DFT results

Q: What does PET-OMat-S (machine-learned potential) give for a neutral V(Ti) center in Al2Ti [Cmmm] (in the titanium-rich limit, using a cell of 36 atoms)?
A: The defect formation enthalpy ΔHf is 2.0 eV.

Task: estimate the PET-OMat-S (machine-learned potential) result for NiTe2Zn(10-10) [P-3m1] (14.6 Å slab).
Answer: surface energy σ 0.2 J m⁻²

Q: What does PET-OMAD-S (machine-learned potential) give for Pd2Ga9Pb [P1] (middle pair)?
A: The pair interaction energy E_int (negative values indicate attraction) is -0.912 eV.

Q: What does EAM (force field) give for Ag5Mg2(0 0 1) [C2/m] (19.8 Å slab)?
A: The surface energy σ is 0.9 J m⁻².

Q: What does PBE+D3(BJ) give for a neutral V(Al) center (site 1 of 4) in Al4SSeTe2 [P3m1] (supercell size: 32 atoms)?
A: The mean outward relaxation of the nearest neighbours around the defect is -0.562 Å and the greatest distance moved by any host atom is 0.956 Å.

Task: estimate the PBE result for Mn3Sn(0001) [P6_3/mmc] (4.3 Å slab).
Answer: spin polarization around the Fermi energy -42.25 % and maximum local spin moment 3.096 μ_B

Task: estimate the revPBE result for Ga6AlInP6As2 [P1].
Answer: theoretical band gap 1.4 eV

Q: What does LDA give for a nanosheet of SbScSeTe2 [Cm] (1-layer-thick film)?
A: The E_vac − E_VBM is 5.0 eV.

Q: What does PBE give for a neutral V(Ga) center in a sheet of gallium germanium telluride (GaGeTe) (pure-element reservoirs, 24-atom supercell) (remark: doubtful: it includes the strain energy of another functional's geometry)?
A: The defect formation enthalpy ΔHf is 1.7 eV.

Task: estimate the LAK result for vanadium replacing Cr in trichromium silicide (Cr3Si) [Pm-3n] (1-in-24 replacement).
Answer: D(E) averaged from about 0.4 eV below to about 0.4 eV above EF 0.622 states/eV per atom

Q: What does MACE-MPA-0 (machine-learned potential) give for a Mg(In) center (next to 1 As and 3 Sb) in AsIn3Sb2 [P3m1] (1-in-12 replacement)?
A: The ΔE_sub is -0.3 eV.

Q: What does PBE give for MgTaNbO6 [P42nm]?
A: The theoretical band gap is 2.5 eV.

Task: estimate the PBEsol result for the (1 1 0) surface plane of hafnon (hafnium silicate) (7.0 Å slab).
Answer: E_vac − E_VBM 7.9 eV

Q: What does PBE+D3 give for an Al(Zn) center in CdSSeZn [R3m] (1-in-7 replacement) (remark: doubtful: it includes the strain energy of another functional's geometry)?
A: The ΔE_sub is 0.3 eV.

Task: estimate the LDA result for GeSn [P6_3mc].
Answer: D(E) averaged from about 0.4 eV below to about 0.4 eV above EF 0.070 states/eV per atom

Q: What does PBEsol give for GaInS3(11-20) [R3c] (9.5 Å slab)?
A: The surface energy σ is 0.4 J m⁻².